Compound & Space group & Method & Result \\
\hline
trigonal Mn3Se2S4 & P3m1, trigonal & r2SCAN+rVV10 & ΔEf -0.8 eV per atom \\
orthorhombic PuRhH4 & Cmcm, orthorhombic & r2SCAN & Fermi-level DOS including spin-orbit effects 0.33 per eV per atom \\
Ba7B4Se13 & C2/c & r2SCAN+rVV10 shifted to the HSE06 gap & long-wavelength limit of the optical refractive index n∞ 2.29; high-frequency dielectric constant 5.24; refractive index at a wavelength of 589 nm 2.42; Δn (long-wavelength limit) 0.068; Δn at 589 nm 0.075; Abbe's number 12 \\
monoclinic YAg3Sc2Se6 & C2/m, monoclinic & r2SCAN & average net Bader charge per Ag atom 0.45 e; average net Bader charge per Y atom 1.96 e; average net Bader charge per Sc atom 1.81 e; average net Bader charge per Se atom -1.16 e \\